DFT results

## gas-phase dissociative ionization e⁻ + Zn(CH2SiMe3)Cl → Zn(CH2SiMe3)⁺ + Cl + 2 e⁻
PBE0-D3(BJ)//ωB97X-D3(BJ) results
remark: not checked against measurements
thermochemical threshold at 0 K: 11.49 eV

## isolated neutral B–Xe atom pair, spin treatment: unrestricted, state: lowest found
scalar-relativistic LDA results
remark: unlike r2SCAN's
N↑ − N↓ at 1.5 Å separation: 1
N↑ − N↓ at 1.6 Å separation: 1